- Si in Fd-3m, Zn on Si's site at the 30° Shockley partial, Burgers vector 1/6⟨112⟩, line along ⟨110⟩, glide plane (111), core structure: glide set, with its core atoms paired along the line, one defect per 15.4 Å of line: DFT (r2SCAN) distance between Zn and its closest neighboring atom at the core, charge 0 2.39 Å, net atomic charge of Zn at the dislocation core from Löwdin population analysis, charge state 0 1.23 e, core-centre distance of the minimum-energy site, charge 0 2.0 Å, excess Voronoi cell volume in the defect-free core at its preferred segregation site (charge state 0) 8.2 %
- GaSb in F-43m, interstitial Zn at the Ga core of the 30° Shockley partial, Burgers vector 1/6⟨112⟩, line along ⟨110⟩, glide plane (111), core structure: glide set, with its core atoms paired along the line, one defect per 17.3 Å of line: DFT (r2SCAN) d_min(Zn–X) in bulk, X = any neighboring atom, charge state 0 2.57 Å, Löwdin atomic charge on Zn in the bulk (q = 0) 1.18 e, bulk defect relaxation volume (q = 0) 15.6 Å3